DFT results

| Crystal | Space group | System | Functional | Remark | Result |
|---|---|---|---|---|---|
| Y-Ag-Cu compound YAgCu | I4mm, No. 107 | - | LDA | - | density of electronic states g(E) within roughly 0.2 eV on either side of the Fermi level 0.438 states/eV per atom; Fermi velocity averaged over the Fermi surface 5.572 10⁵ m/s |
| tantalum tungsten molybdenum phosphide (TaW2MoP4) | P-6m2, No. 187 | - | SOGGA | - | density of electronic states g(E) within roughly 0.2 eV on either side of the Fermi level 0.414 states/eV per atom |
| yttrium niobium carbide (Y2Nb2C3) | C2/m, No. 12 | - | PBEsol | - | density of electronic states g(E) within roughly 0.2 eV on either side of the Fermi level 0.509 states/eV per atom; Hill shear modulus 108.0 GPa; E_VRH 262.8 GPa; VRH Poisson's ratio 0.216; longitudinal acoustic velocity (polycrystalline average) 6.929 km s⁻¹; transverse elastic wave velocity in the polycrystal 4.170 km s⁻¹ |
| vanadium nickel telluride (VNi2Te3) | P21/m, No. 11 | two-dimensional structure, number of layers: 1 | HSE03 | - | density of electronic states g(E) within roughly 0.2 eV on either side of the Fermi level 0.338 states/eV per atom |
| hafnium tantalum silicide (HfTaSi) | - | film, in (100) orientation,, slab thickness of about 11 Å, indexed in the ordered cell, Ta atoms nearest the surface replaced with Nb | BEEF-vdW | - | density of electronic states g(E) within roughly 0.2 eV on either side of the Fermi level 0.745 states/eV per atom |
| Pt-Ag compound PtAg3 | Pm-3m, No. 221 | (311) facet, d_slab = 4.8 Å | HSE03 | doubtful | density of electronic states g(E) within roughly 0.2 eV on either side of the Fermi level 0.262 states/eV per atom |
| LaRhNP | P4/nmm, No. 129 | (100) facet, d_slab = 5.8 Å | HSE06 | - | density of electronic states g(E) within roughly 0.2 eV on either side of the Fermi level 0.225 states/eV per atom |
| Ca2BiAs | P4/mmm | - | r²SCAN+SOC | doubtful | density of electronic states g(E) within roughly 0.2 eV on either side of the Fermi level 0.455 states/eV per atom; Fermi velocity averaged over the Fermi surface 7.291 10⁵ m/s |